TaHf$_{2}$S$_{4}$Te$_{2}$ in Cm, No. 8 | HSE06+D3(BJ) | volume: 22.4 Å³ per atom
VMo6 in R-3m | r2SCAN+SOC | volume: 15.3 Å³ per atom